Calculated properties

B11 TiAg by DFT-PBEsol -> lowest zone-centre optic mode frequency (negative when imaginary) 96.15 cm-1
CdHgZn2Te4 (space group I-4) by DFT (LDA) (remark: doubtful: it includes the strain energy of another functional's geometry) -> formation energy -0.31 eV atom⁻¹
Ba4Mg2Sb3As (space group Cm) by PET-MAD-S 1.6 (machine-learned potential) -> mean atomic volume 37.1 A^3/atom
Cd4SnSe5 (space group I4/mmm) by HISS -> theoretical E_gap 0.00 eV